{"formula": "zinc-blende GeSi", "sg": "F-43m", "case": "Mn on Ge's site, ordered model, neutral, 3 unpaired electrons, 1e20 defects/cm³", "xc": "HSE06 (partly with r2SCAN force constants) + T-matrix and Boltzmann transport", "remark": "the same calculation in r2SCAN missed its lab check; leaves out scattering by the defect's spin or reorientation; rough, as its electronic state depends on the k-points; the real, disordered material conducts heat much less well", "average phonon-defect relaxation rate 1/τ at 0.5 THz, force-constant change only [ns⁻¹]": 0.23, "average phonon-defect relaxation rate 1/τ at 1 THz, force-constant change only [ns⁻¹]": 5.7, "average phonon-defect relaxation rate 1/τ at 1.5 THz, force-constant change only [ns⁻¹]": 96, "average phonon-defect relaxation rate 1/τ at 2 THz, force-constant change only [ns⁻¹]": 240, "average phonon-defect relaxation rate 1/τ at 3 THz, force-constant change only [ns⁻¹]": 110, "average phonon-defect relaxation rate 1/τ at 4 THz, force-constant change only [ns⁻¹]": 83}
{"formula": "hydroxylated anatase TiO2(001), with 4.7 terminal OH per nm²", "case": "O atom (in C9H21O6Ti; bonded to C and Ti; accepting an H bond from O; one of 3 alike) of the adsorbed product of the step O-Ti(OiPr)3* + O3 → O-Ti(OiPr)2(OCMe2-OOOH)* (earlier: Ti(OiPr)4 binds at O-H and loses OiPr as iPrOH), coverage 0.78 per nm²", "xc": "r2SCAN+rVV10", "remark": "the real surface's full reconstruction is left out; the product may have lower forms", "r(O-C) [Å]": 1.44, "r(O-Ti) [Å]": 1.89, "length of the hydrogen bond accepted from oxygen, measured between H and the acceptor [Å]": 1.57, "height above the topmost non-hydrogen atom of the adsorbate-free surface [Å]": 1.5}
{"formula": "extra Cu atom in organosilicate glass (SiCOH) with CH2 as a quarter of its bridges", "case": "averaged over the lowest-energy site in each cell", "xc": "HSE06 on r2SCAN geometries", "remark": "not checked against measurements; the glass is a bond-switching model", "ε(−1/+1) − Ev [eV]": 3.84}
{"formula": "BN adsorbed on Al/Co-terminated CoAl(110)", "xc": "r2SCAN+rVV10//rev-vdW-DF2", "remark": "the same calculation in rev-vdW-DF2 missed its lab check; the slab's lower magnetic state isn't used", "formation energy w.r.t. BH3(g) + NH3(g) + H2(g) [eV]": -1.09}
{"formula": "amorphous Ga2O3 (a-Ga2O3)", "case": "Ga atom (bonded to 4 O; 3.82 Å from the defect) at an O vacancy holding one H (charge +1; as H on metal; the missing O was bonded to 4 Ga; nearest metals Ga at 1.8 Å, Ga at 2.1 Å, Ga at 2.2 Å, Ga at 2.3 Å and Ga at 3.4 Å)", "xc": "HSE06 on r2SCAN geometries", "remark": "such values missed their lab check; a learned potential made the glass", "⁷¹Ga quadrupole coupling C_Q (eQV_zz/h) [MHz]": 24.8}
{"formula": "amorphous SiO2 with 4.1 OH per nm²", "case": "reaction O-[C5H13O2Si]* + HfCl4 → O-HfCl3* + [C5H13O2Si]Cl at a full inhibitor layer of trimethoxy(propyl)silane (bound by Si(nPr)(OMe)3 + H* → SiC5H13O2* + CH4O; 2.8 per nm²), less one molecule per cell,, 1.45 nm² cell, gas at 10 Pa", "xc": "transition-state theory on optB88-vdW//r2SCAN+rVV10", "remark": "not checked against measurements; an unconfirmed saddle; one patch of a glass that a learned potential made; the slab has a lower form; with estimated vibrations", "common logarithm of the forward reaction rate coefficient (per second, from the adsorbed state) at 250 °C": -8.1}
{"formula": "IrCl(CO)2(ads) → Ir(CO)2(ads) + Cl(ads) on the Ir(111) surface", "xc": "harmonic transition-state theory on optB88-vdW//rev-vdW-DF2", "remark": "the same calculation in rev-vdW-DF2 missed its lab check on barriers", "log₁₀ of the forward rate constant kf (s⁻¹) at 200 °C": 10.2, "log₁₀ of the forward rate constant kf (s⁻¹) at 300 °C": 10.7, "log₁₀ of the forward rate constant kf (s⁻¹) at 400 °C": 11.2, "log10 of the backward rate constant in site⁻¹ s⁻¹ at 300 °C and unit coverages": 11.3}
{"formula": "gas-phase dipolar dissociation e⁻ + Ru(C2H4)(CO)2 → Ru(C2H4)(CO)⁻ + CO⁺ + e⁻", "xc": "CCSD(T)//ωB97X-D3(BJ)", "remark": "not checked against measurements", "thermochemical threshold Eth(0 K) [eV]": 14.62}
{"formula": "wurtzite AlN", "sg": "P63mc", "case": "Al on N's site, charge -1, spin 1/2, about Cs symmetry, nucleus: Al with 3 N at 1.89 to 1.90 Å and 1 Al at 2.25 Å, 2.25 Å from the atom with the most spin", "xc": "HSE06", "²⁷Al quadrupolar coupling constant [MHz]": -7.35, "EFG asymmetry (Vxx − Vyy)/Vzz": 0.05, "spin-up minus spin-down electron count in the atom's Voronoi cell [electrons]": 0.013, "Ns↑ − Ns↓ in the atom's PAW sphere [electrons]": -0.003, "PAW-sphere p spin population of the atom [electrons]": -0.004, "atomic d spin population ρd (PAW sphere) [electrons]": 0.003}
{"formula": "the gas-phase reaction Zn(NMe2)2 → ZnH(NMe2) + MeN=CH2", "xc": "ωB97M-V//PBE0-D3(BJ)", "remark": "not checked against measurements", "298 K reaction enthalpy [kJ/mol]": 89.7, "reaction Gibbs free energy at 298 K and 1 bar [kJ/mol]": 40, "reaction Gibbs free energy at 500 K and 1 bar [kJ/mol]": 3, "reaction Gibbs free energy at 700 K and 1 bar [kJ/mol]": -35}
{"formula": "NH3-facilitated water attack on cluster-modeled InAs (In(OH)2(H2O)-AsH2) with In-As bond rupture in an aqueous medium", "case": "3 further explicit waters, etchant at 1 mol/L, an alternative to the lowest path found, hydrolysis", "xc": "ωB97M-V/C-PCM//B3LYP-D4", "remark": "this method missed its lab check; the metal has fewer neighbors than in many solids, so may react far more easily than its film; the metal may hold too few waters; ωB97M-V's barriers on metals are below measured ones", "maximum Gibbs energy rise from the reactants or any minimum to a later transition state at 25 °C [kJ/mol]": 137.0}
{"formula": "Pb-doped anatase TiO2 with 1 Pb substituting for Ti and 1 oxygen vacancy per 12 formula units", "case": "stress-free P1 cell, most stable atomic arrangement found, axes from the ideal anatase lattice (a ≤ b), evaluated for a single domain at 0 K with strain clamped", "xc": "LDA", "remark": "the same calculation in r2SCAN+rVV10 missed its lab check; the anatase cell is partly reconstructed", "secant permittivity along b between ±1 MV/cm": 39.6, "induced dipole moment per unit volume along b at 1 MV/cm (dielectrically stiffer sense) [μC/cm²]": 3.39, "b-axis energy storage density (ESD) at 1 MV/cm in the stiffer sense [J/cm³]": 1.69, "P(1 MV/cm) − P(0) along the softer sense of b [μC/cm²]": 3.45, "charged energy density for a b-axis field of 1 MV/cm with the dielectrically softer polarity [J/cm³]": 1.74}